[HSE06 ΔSCF on r²SCAN+rVV10 geometries] clean β-Si3N4(10-10) surface, O atom (bonded to H and C, and to Si of the surface) of intact adsorbed MeOH, adsorbed at a surface density of 0.76 × 10¹⁴ per cm² (remark: its lab check passed, but had no case like this): O 1s binding energy (referenced to the vacuum level of the adsorbate-free surface, calibrated to one measured line) = 542.24 eV
[PBEsol ΔSCF on r²SCAN+rVV10 geometries] α-cristobalite SiO2(101) surface with 4.9 single silanol groups per nm², O atom (in C10H10LaO3; bonded to O and C; one of 2 alike) of the adsorbed product of the step O-La(C5H5)2* + O3 → O-La(C5H5)(C5H5O3)* (earlier: LaCp3 binds at O-H and loses Cp as CpH), adsorbed at a surface density of 0.61 × 10¹⁴ per cm² (remark: its lab check passed, but had no case like this; the product may have lower forms; less sure, as electrons probably drifted into a level that the hole pulls down): O 1s binding energy (referenced to the vacuum level of the adsorbate-free surface, calibrated to one measured line) = 538.54 eV, XPS chemical shift of O 1s from the substrate component = 0.60 eV
[PBEsol ΔSCF on r²SCAN+rVV10 geometries] bare (111) surface of cubic bixbyite In2O3, O atom (in HO2; bonded to O, and to 2 In of the surface) of reacted H2O2 (split into HO2 (on In) and H (on O)), adsorbed at a surface density of 0.56 × 10¹⁴ per cm² (remark: other products may be lower; less sure, as electrons probably drifted into a level that the hole pulls down): O 1s binding energy (referenced to the vacuum level of the adsorbate-free surface, calibrated to one measured line) = 537.31 eV, XPS chemical shift of O 1s from the substrate component = 2.20 eV
[r²SCAN ΔSCF] Ru(0001)/a-SiO2/Ru(0001) (+1.1 O/nm²), O atom (bonded to 1 Si at 1.62 Å and 1 Ru at 1.98 Å with an angle of 117°; 3.2 Å from the defect's centre; 1.9 Å into the amorphous SiO2 from the electrode's outer plane) at Si on Ru's site (in the electrode's outer plane) in a stack (remark: atoms' shifts narrowly missed their lab check; one small model of the interface; the oxide's binding energies are probably too high): O 1s core-electron binding energy (CEBE) from the Fermi level, with one-line calibration to experiment = 529.45 eV
[HSE06 ΔSCF on r²SCAN+rVV10 geometries] bare monoclinic ZrO2(-111), surface O atom (bonded to 2 Zr, and to C of the adsorbate; level with the adsorbate-free surface's top heavy atom) beside intact adsorbed CF3COOH, coverage 0.75 per nm² (remark: its lab check passed, but had no case like this; at best metastable, as a reacted form is lower; a bond of the surface opens): O 1s binding energy (referenced to the vacuum level of the adsorbate-free surface, calibrated to one measured line) = 536.87 eV, XPS chemical shift of O 1s from the substrate component = 1.70 eV
[HSE06 ΔSCF on r²SCAN+rVV10 geometries] hydroxylated anatase TiO2(001) at a terminal OH coverage of 4.7 nm⁻², surface O atom (bonded to 2 Ti, and to Hf of the adsorbate; 1.4 Å below the adsorbate-free surface's top heavy atom; one of 2 alike) beside intact adsorbed HfF4, adsorbed at a surface density of 0.78 × 10¹⁴ per cm² (remark: its lab check passed, but had no case like this; the real surface's full reconstruction is left out): O 1s binding energy (referenced to the vacuum level of the adsorbate-free surface, calibrated to one measured line) = 535.59 eV, XPS chemical shift of O 1s from the substrate component = -0.16 eV
[HSE06 ΔSCF on r²SCAN+rVV10 geometries] clean α-Al2O3(0001), surface O atom (bonded to 2 Al, and to Si of the adsorbate; 0.3 Å above the adsorbate-free surface's top heavy atom) beside intact adsorbed SiH2(NMe2)2, adsorbed at a surface density of 0.73 × 10¹⁴ per cm² (remark: its lab check passed, but had no case like this; partly dissociated, with a bond stretched by over 18%; a bond of the surface opens): O 1s binding energy (referenced to the vacuum level of the adsorbate-free surface, calibrated to one measured line) = 536.69 eV, XPS chemical shift of O 1s from the substrate component = 1.45 eV
[PBEsol ΔSCF on r²SCAN+rVV10 geometries] hydroxylated monoclinic HfO2(-111), with 2.3 terminal OH and 2.3 bridging OH per nm², surface O atom (bonded to 2 Hf, and to Ir of the adsorbate; 0.7 Å below the adsorbate-free surface's top heavy atom) beside the adsorbed product of the step O-H* + Ir(acac)3 → O-Ir(acac)2* + Hacac, coverage 0.76 per nm² (remark: its lab check passed, but had no case like this; the product may have lower forms): O 1s binding energy (referenced to the vacuum level of the adsorbate-free surface, calibrated to one measured line) = 535.09 eV, XPS chemical shift of O 1s from the substrate component = -0.26 eV